| Formula | Space group | System | Method | Result |
|---|---|---|---|---|
| orthorhombic Cs₂Rh₂NiS₄ | Fmmm, orthorhombic | - | SCAN+rVV10 | magnetic moment 0.22 μB/atom |
| trigonal AgSc₂AlO₅ | P3m1, trigonal | - | LDA+U | electron effective mass 0.59 m_e |
| Cs2ZnCdAs2 | P-4m2 | - | HSE06 hybrid DFT | formation energy -0.47 eV/atom |
| HfTiSSe3 | Pm | - | vdW-DF2 | density of states within about 0.2 eV of the Fermi level 0.107 states/eV per atom |
| tetragonal Ti₄VIn₃ | I4/mmm, tetragonal | - | DFT (PBEsol) | elastic constant C33 135.6 GPa; elastic constant C44 71.99 GPa; Poisson's ratio (Hill average) 0.344; longitudinal speed of sound in a polycrystal 5.021 km/s; transverse speed of sound in a polycrystal 2.448 km/s; elastic Debye temperature 315.9 K |
| rhombohedral MgZnPbTiO₆ | R3, rhombohedral | lattice fixed to that of MgZnPbMnO₆ | B1WC | calculated smallest direct gap 3.430 eV |
| tetragonal Ru₅CoNi₂ | I4/mmm, tetragonal | external pressure of 8 GPa | LDA (VWN) | calculated band gap 0.00 eV |
| orthorhombic Rb₂Ag₂HfO₄ | C222, orthorhombic | - | MACE-MPA-0 (machine-learned potential) | volume 22.6 Å³/atom |